Calculations on the Σ5 (210)[001] symmetric tilt GB in CsCl-type NiAl with Cu on Al sites (5.45 solute atoms per nm²) with PBEsol + Landauer transport (remark: the same calculation in r2SCAN missed its lab check on pure metals' clean boundaries; may not be converged) yield a specific resistance added to the clean boundary's of 0.159 fΩ m², a specific resistance of 0.942 fΩ m², a mean electron reflection probability of 49.1 % and a Landauer conductance per area of 0.5208 ×10¹⁵ S/m².
Calculations on Cu at the Σ11 (113)[1-10] symmetric tilt grain boundary in fcc Al (substituting for Al, 1.08 solute atoms per nm²) with PBEsol + Landauer transport (remark: the same calculation in r2SCAN missed its lab check on pure metals' clean boundaries; may not be converged) yield a specific resistance added to the clean boundary's of 0.019 fΩ m², a specific resistance of 0.309 fΩ m², a mean electron reflection probability of 31.9 % and a Landauer conductance per area of 1.032 ×10¹⁵ S/m².
Calculations on Sn at the Σ19 (116)[1-10] symmetric tilt grain boundary in bcc Mo (substituting for Mo, 3.27 solute atoms per nm²) with PBEsol + Landauer transport (remark: the same calculation in r2SCAN missed its lab check on pure metals' clean boundaries; the solute changed the boundary's structure; may not be converged) yield a specific resistance added to the clean boundary's of 0.22 fΩ m², a specific resistance of 1.04 fΩ m², a mean electron reflection probability of 57.0 % and a Landauer conductance per area of 0.5481 ×10¹⁵ S/m².
Calculations on Ag at the Σ5(001) twist GB in fcc Ir (substituting for Ir, 1.35 solute atoms per nm²) with PBEsol+SOC + Landauer transport (remark: the same calculation in r2SCAN missed its lab check on pure metals' clean boundaries; may not be converged) yield a specific resistance added to the clean boundary's of 0.065 fΩ m², a specific resistance of 0.677 fΩ m², a mean electron reflection probability of 56.5 % and a Landauer conductance per area of 0.8357 ×10¹⁵ S/m².
With r2SCAN + Landauer transport, we obtain for P substituting for Ti at the (101) twin boundary in C54 TiSi2 (1.24 solute atoms per nm², with a the shortest axis and c the longest) (remark: this method missed its lab check on pure metals' clean boundaries; may not be converged) a specific resistance added to the clean boundary's of 0.368 fΩ m², a specific resistance of 1.35 fΩ m², a mean electron reflection probability of 46.5 % and a Landauer conductance per area of 0.3443 ×10¹⁵ S/m².
With LAK + Landauer transport, we obtain for Si at the coherent Σ3 (112)[11̄0] twin STGB of W (bcc) (substituting for W, 8.13 solute atoms per nm²) (remark: the same calculation in r2SCAN missed its lab check on pure metals' clean boundaries; the solute changed the boundary's structure; may not be converged) a specific resistance added to the clean boundary's of 1.12 fΩ m², a specific resistance of 2.23 fΩ m², a mean electron reflection probability of 62.0 % and a Landauer conductance per area of 0.2781 ×10¹⁵ S/m².
Calculations on Ru at the Σ5(001) twist GB in fcc Rh (substituting for Rh, 1.38 solute atoms per nm²) with r2SCAN + Landauer transport (remark: this method missed its lab check on pure metals' clean boundaries; may not be converged) yield a specific resistance added to the clean boundary's of 0.016 fΩ m², a specific resistance of 0.414 fΩ m², a mean electron reflection probability of 49.6 % and a Landauer conductance per area of 1.199 ×10¹⁵ S/m².
With r2SCAN + Landauer transport, we obtain for Ti substituting for Co at the Σ9 (221)[1-10] symmetric tilt grain boundary in fluorite CoSi2 (0.79 solute atoms per nm²) (remark: this method missed its lab check on pure metals' clean boundaries; may not be converged) a specific resistance added to the clean boundary's of 0.37 fΩ m², a specific resistance of 2.35 fΩ m², a mean electron reflection probability of 65.6 % and a Landauer conductance per area of 0.2791 ×10¹⁵ S/m².
Calculations on S substituting for Cu at the Σ5 (310)[001] symmetric tilt grain boundary in θ-CuAl2 (2.2 solute atoms per nm²) with LAK + Landauer transport (remark: the same calculation in r2SCAN missed its lab check on pure metals' clean boundaries; may include another fault beside the boundary; the solute changed the boundary's structure; may not be converged) yield a specific resistance added to the clean boundary's of 0.333 fΩ m², a specific resistance of 0.857 fΩ m², a mean electron reflection probability of 43.7 % and a Landauer conductance per area of 0.5105 ×10¹⁵ S/m².
With r2SCAN + Landauer transport, we obtain for Ni in the core of the Σ13 (320)[001] STGB in FCC Cu (substituting for Cu, 4.34 solute atoms per nm²) (remark: this method missed its lab check on pure metals' clean boundaries; the solute hardly binds there; the solute's site lies off the boundary plane; may not be converged) a specific resistance added to the clean boundary's of 0.072 fΩ m², a specific resistance of 0.189 fΩ m², a mean electron reflection probability of 18.1 % and a Landauer conductance per area of 0.9545 ×10¹⁵ S/m².
With PBEsol + Landauer transport, we obtain for Sn replacing Ni at a (011) twin boundary in NiSi (MnP-type) (3.01 solute atoms per nm²) (remark: the same calculation in r2SCAN missed its lab check on pure metals' clean boundaries; the solute changed the boundary's structure; may not be converged) a specific resistance added to the clean boundary's of 0.39 fΩ m², a specific resistance of 2.17 fΩ m², a mean electron reflection probability of 55.3 % and a Landauer conductance per area of 0.2548 ×10¹⁵ S/m².
Calculations on tantalum on the Al sublattice at the Σ5 (310)[001] symmetric tilt grain boundary in L1₂-ordered Al₃Sc (1.89 solute atoms per nm²) with LAK + Landauer transport (remark: the same calculation in r2SCAN missed its lab check on pure metals' clean boundaries; may not be converged) yield a specific resistance added to the clean boundary's of 0.050 fΩ m², a specific resistance of 1.86 fΩ m², a mean electron reflection probability of 51.7 % and a Landauer conductance per area of 0.2787 ×10¹⁵ S/m².